ordered W0.4Mo0.6S1.2Se0.8 (Cm, monoclinic)
functional: GFN1-xTB (tight binding)
computed widest gap near the Fermi level: 1.331 eV
computed gap between filled and empty levels: 1.331 eV

Cd5HgS3Se3 (P3m1, trigonal), V(Se)⁰ defect (next to 3 Cd and 1 Hg), 48 atoms per supercell
functional: HISS+SOC
computed widest gap near the Fermi level: 1.421 eV
computed gap between filled and empty levels: 1.421 eV

Sc2PbHfO6 (R3, rhombohedral), Hf(Pb)⁰ defect, 40 atoms per supercell
functional: AM05
computed widest gap near the Fermi level: 2.983 eV
computed gap between filled and empty levels: 0.377 eV

ordered Ge0.3125Si0.6875 (Cm, monoclinic)
functional: r²SCAN
computed widest gap near the Fermi level: 0.736 eV
computed gap between filled and empty levels: 0.736 eV

FrMnF3 (Pm-3m, cubic), V(F)⁰ defect, 30 atoms per supercell
functional: HSE
computed widest gap near the Fermi level: 3.080 eV
computed gap between filled and empty levels: 1.067 eV
net spin moment of the cell: 1 μB
largest spin moment on one atom: 4.488 μB

Cd2B2O5 (P-1, triclinic), Al(Cd) defect (site 2 of 2), 1-in-8 replacement
functional: HSE
computed widest gap near the Fermi level: 3.930 eV
computed gap between filled and empty levels: 0.000 eV

La4NS3Cl3 (P6_3mc, hexagonal), Ge(N) defect, 1-in-4 replacement
functional: DD-PBE0
computed widest gap near the Fermi level: 1.415 eV
computed gap between filled and empty levels: 0.997 eV
net spin moment of the cell: 1 μB
largest spin moment on one atom: 0.295 μB

Ge5Si3 (Amm2), Sb substituting for Ge (site 3 of 4), 1 in 20
functional: HSE
computed widest gap near the Fermi level: 0.740 eV
computed gap between filled and empty levels: 0.000 eV

Bi2Sb2S3Se3, sheet
functional: GGA-PBEsol
remark: doubtful: it relaxed to a cell whose proportions differ from the given one's by over 8%
computed widest gap near the Fermi level: 0.869 eV
computed gap between filled and empty levels: 0.869 eV

SrY2Te4 (P2/m)
functional: DSH
computed widest gap near the Fermi level: 1.656 eV
computed gap between filled and empty levels: 1.656 eV

Ba2LaTaO6 (R-3, rhombohedral), Pd(Ta) defect, 1-in-4 replacement
functional: HSE
computed widest gap near the Fermi level: 2.397 eV
net spin moment of the cell: 1 μB
largest spin moment on one atom: 0.442 μB

MgO8Cl2 (P21/c), neutral O vacancy (site 4 of 4), 44-atom cell
functional: HSE
computed widest gap near the Fermi level: 6.892 eV
computed gap between filled and empty levels: 6.892 eV